Simulation summary

DFT-PBEsol gives a (10-10)-oriented V3Mo2Cr4 surface [P-3m1] (7.2 Å thick) a density of states within about 0.2 eV of the Fermi level of 1.011 states/eV per atom.
SevenNet-l3i5 (machine-learned potential) predicts that the neutral point defect V_Se in Fe2SSe [P4mm] (32-atom cell, chemical potentials of the pure elements) (remark: doubtful: it includes the strain energy of another functional's geometry) has a defect formation energy of 2.56 eV.
DFT (r2SCAN) gives Si substituting for Al in MgAu4Zn2Al [R-3m] (1 in 4) a density of states within about 0.4 eV of the Fermi level of 0.251 states/eV per atom.
hybrid DFT (HSE06) predicts that a neutral As vacancy (site 3 of 4) in In5Ga3As4Sb4 [P1] (32-atom cell) has a computed gap between filled and empty levels of 0.000 eV.
DFT-PBEsol predicts that In2Se5 [I4/m] has a computed band gap of 1.15 eV.
hybrid DFT (HSE06) predicts that Hf substituting for Au in TiAu4 [I4/m] (25% Hf) has a density of states within about 0.4 eV of the Fermi level of 0.471 states/eV per atom.
DFT (r2SCAN) gives Sn4AsSeS2 [P2/m] a density of states within about 0.4 eV of the Fermi level of 0.342 states/eV per atom.
DFT (r2SCAN) predicts that the point defect Hg_Al in 211 MAX phase Ta2AlC (1 out of 8) has a substitution energy of 1.20 eV.